Computed values

[PBEsol+SOC] (010) VPd5 surface [Cmmm], 5.7 Å thick: near-Fermi-level density of states (DOS, window half-width ≈ 0.2 eV) = 1.026 states/eV per atom, maximum atom-resolved spin moment = 0.681 Bohr magnetons, largest magnitude of the atomic orbital moment μ_L = 0.020 Bohr magnetons
[DFT-PBEsol] Mn2Ir, (010) film, about 7 Å thick, with Ru for the outermost Ir (remark: doubtful): near-Fermi-level density of states (DOS, window half-width ≈ 0.2 eV) = 1.145 states/eV per atom, spin polarisation near the Fermi level = 2.21 %, maximum atom-resolved spin moment = 3.316 Bohr magnetons
[DFT (r2SCAN)] ordered Sr0.5Ca1.5Zn [P4mm]: near-Fermi-level density of states (DOS, window half-width ≈ 0.2 eV) = 0.779 states/eV per atom
[optB88-vdW] (110) ScZr3Cu4 surface [P4/mmm], 9.1 Å thick: near-Fermi-level density of states (DOS, window half-width ≈ 0.2 eV) = 1.048 states/eV per atom
[hybrid DFT (HSE06)] YCuPb, (10-10) surface slab, thickness t ≈ 8 Å: near-Fermi-level density of states (DOS, window half-width ≈ 0.2 eV) = 0.431 states/eV per atom
[HISS] (101) Fe2PtPdNi2 surface [P4/mmm], 10.2 Å thick: near-Fermi-level density of states (DOS, window half-width ≈ 0.2 eV) = 0.311 states/eV per atom, spin polarisation near the Fermi level = -20.23 %
[HISS] (100) UMn4P2 surface [P4_2/mnm], 10.4 Å thick (remark: doubtful): near-Fermi-level density of states (DOS, window half-width ≈ 0.2 eV) = 0.264 states/eV per atom
[DFT (r2SCAN)] ScAuSi [P-6m2]: near-Fermi-level density of states (DOS, window half-width ≈ 0.2 eV) = 0.297 states/eV per atom